Simulation summary

baddeleyite (ZrO2), nearest-neighbor Sc(Zr)–Sc(Zr) pair, charge -1, spin 1/2, about C1 symmetry, nucleus: Sc with 7 O at 2.06 to 2.27 Å, part of the defect, 2.15 Å from the atom with the most spin; HSE (remark: transition-metal guests' couplings missed their lab check; this charge is never the stable one); smallest-magnitude principal value of the ⁴⁵Sc hyperfine tensor: -13.2 MHz; principal ⁴⁵Sc hyperfine coupling constant (second largest in magnitude): -14.2 MHz; largest-magnitude principal value of the ⁴⁵Sc hyperfine tensor: -14.5 MHz; ⁴⁵Sc hyperfine A_iso (core-polarization term): 1.58 MHz
GaN, nearest-neighbor Sc(Ga)–B(Ga) pair, charge +1, spin 1/2, about Cs symmetry, nucleus: Sc with 4 N at 2.05 to 2.16 Å, part of the defect, 3.17 Å from the atom with the most spin; HSE (remark: transition-metal guests' couplings missed their lab check); smallest-magnitude principal value of the ⁴⁵Sc hyperfine tensor: -0.04 MHz; principal ⁴⁵Sc hyperfine coupling constant (second largest in magnitude): -1.07 MHz; largest-magnitude principal value of the ⁴⁵Sc hyperfine tensor: -1.46 MHz; ⁴⁵Sc hyperfine A_iso (core-polarization term): 0.08 MHz